{"formula": "pyrite-type HAlO2", "case": "starting from the Pa-3 structure", "xc": "DFT (PBEsol)", "lattice constant a [Å]": 4.765, "density [g/cm³]": 3.683, "mean distance to the nearest neighbour [Å]": 1.380, "shortest distance from Al to another atom [Å]": 1.954, "experimental value": "HAlO2 (phase not stated): density = 3.014 g/cm³"}
{"formula": "In2SbAsSeTe5", "sg": "Pm", "case": "under biaxial strain of +2% in the (001) plane", "xc": "PBE+D3(BJ)", "lattice constant a [Å]": 7.330, "lattice constant b [Å]": 4.249, "lattice constant c [Å]": 9.651, "density [g/cm³]": 6.540, "mean distance to the nearest neighbour [Å]": 2.909, "shortest distance from Te to its first shell of neighbours [Å]": 2.793}
{"formula": "LiGd5Te8", "sg": "I-4", "xc": "PBE+U", "lattice constant a [Å]": 9.350, "lattice constant c [Å]": 9.506}
{"formula": "Zr4Co2In5", "sg": "P2/m", "case": "under biaxial strain of +1.5% in the (001) plane", "xc": "DFT (PBEsol)", "lattice constant a [Å]": 7.545, "lattice constant b [Å]": 3.303, "lattice constant c [Å]": 8.856, "density [g/cm³]": 7.978, "mean distance to the nearest neighbour [Å]": 2.688, "shortest distance from In to its first shell of neighbours [Å]": 2.769}